First-principles data

Within RPBE on r2SCAN+rVV10 geometries, one In atom on free-standing monolayer 1H-WSe2 with two Se vacancies, one in each face and as close as they can be (remark: the same calculation in r2SCAN+rVV10 missed its lab check) is found to have an energy at the most stable site relative to an adatom on the pristine sheet of -1.01 eV. one F atom on free-standing monovacancy (V_C) graphene was studied in r2SCAN+rVV10 (remark: r2SCAN+rVV10 missed the one such barrier measured), where its relative energy of the penetration transition state, pristine-sheet adatom reference equals -0.18 eV. Au single atom + V_S(top) in free-standing 1T-ZrS$_2$ monolayer was studied in RPBE on r2SCAN+rVV10 geometries (remark: the same calculation in r2SCAN+rVV10 missed its lab check), where its energy at the through-sheet saddle point with respect to an adatom on the defect-free sheet equals 0.63 eV.